DFT results

Q: What does SevenNet-0 (machine-learned potential) give for V6CuPd (space group Pm-3)?
A: The shear modulus (VRH average) is 45.37 GPa, the Young's modulus E in the Hill approximation is 125.7 GPa, the elastic constant C11 is 254.7 GPa, the elastic constant C12 is 145.4 GPa, the elastic constant C44 is 40.08 GPa and the Hill-averaged Poisson ratio is 0.385.

Q: What does PBEsol give for InTlSr2Br6 (space group R3, No. 146)?
A: The shear modulus (VRH average) is 4.72 GPa, the Young's modulus E in the Hill approximation is 13.08 GPa, the elastic constant C11 is 29.03 GPa, the elastic constant C12 is 20.70 GPa, the elastic constant C13 is 15.82 GPa and the elastic constant C33 is 18.23 GPa.

Q: What does PET-OMat-S (machine-learned potential) give for Sn2InAu (space group P4/mmm, No. 123)?
A: The shear modulus (VRH average) is 12.38 GPa, the Young's modulus E in the Hill approximation is 34.48 GPa, the elastic constant C11 is 65.75 GPa, the elastic constant C12 is 46.64 GPa, the elastic constant C13 is 47.22 GPa and the elastic constant C33 is 71.57 GPa.

Q: What does PET-OMAD-S (machine-learned potential) give for SnAu3Cu2 (space group C2/m, No. 12)?
A: The shear modulus (VRH average) is 13.87 GPa, the Young's modulus E in the Hill approximation is 40.00 GPa, the ω_max(Γ) of the simulation cell is 168.4 cm^-1, the mixing energy relative to Cu5Sn and Au5Sn in the C2/m structure is -9.013 meV/atom, the Hill-averaged Poisson ratio is 0.442 and the polycrystalline longitudinal sound velocity is 3.048 km s⁻¹.

Q: What does MACE-MPA-0 (machine-learned potential) give for Nb2W2Ta (space group I4/mmm, No. 139)?
A: The shear modulus (VRH average) is 66.91 GPa, the Young's modulus E in the Hill approximation is 184.4 GPa, the elastic constant C11 is 423.3 GPa, the elastic constant C12 is 167.1 GPa, the elastic constant C13 is 164.3 GPa and the elastic constant C33 is 426.5 GPa.

Task: estimate the PET-OMat-S+D3(BJ) (machine-learned potential) result for lithium zinc phosphide (LiZnP) (space group F-43m, No. 216).
Answer: shear modulus (VRH average) 63.09 GPa, Young's modulus E in the Hill approximation 147.2 GPa, elastic constant C11 146.7 GPa, elastic constant C12 37.21 GPa, elastic constant C44 69.36 GPa and Hill-averaged Poisson ratio 0.167

Q: What does PET-OMAD-S (machine-learned potential) give for GaIn2BAs4 (space group Pmm2, No. 25)?
A: The shear modulus (VRH average) is 34.03 GPa, the Young's modulus E in the Hill approximation is 87.24 GPa, the Hill-averaged Poisson ratio is 0.282, the empirical-model Hv is 5.138 GPa, the polycrystalline longitudinal sound velocity is 4.480 km s⁻¹ and the polycrystalline shear wave velocity is 2.469 km s⁻¹.

Task: estimate the MACE-MPA-0 (machine-learned potential) result for Ga2Ni4ZrY (space group P-6m2, No. 187).
Answer: shear modulus (VRH average) 55.50 GPa, Young's modulus E in the Hill approximation 143.7 GPa, elastic constant C11 206.9 GPa, elastic constant C12 95.40 GPa, elastic constant C13 70.21 GPa and elastic constant C33 172.3 GPa